| crystal | system | theory | remark | work function change upon coating [eV] |
|---|---|---|---|---|
| bare Ir(111) | ordered monolayer of the alcohol C4H10O (R-OH → RO* + ½ H2, R = butyl), 5.24 molecules per nm², 1 per cell | optB88-vdW on rev-vdW-DF2 geometries | this kind of calculation missed its lab check; such changes were mostly too negative; noisy by about 0.05 eV | -1.25 |
| bare Ta(110) | ordered monolayer of the carboxylic acid C7HF5O2 (R-COOH → RCOO* + ½ H2, R = pentafluorophenyl), 4.35 molecules per nm², 2 per cell | r²SCAN+rVV10 on rev-vdW-DF2 geometries | this kind of calculation missed its lab check; such changes were mostly too negative; a carboxylate has bent over, and binds through its carbon too | 0.28 |